cristobalite-type BPO$_{4}$ in #82 / r2SCAN for the defects, against the other code's G0W0 band edges / p-type doping limit above the G0W0 VBM: 2.62 eV / n-type Fermi-level limit below the G₀W₀ conduction band edge: 2.80 eV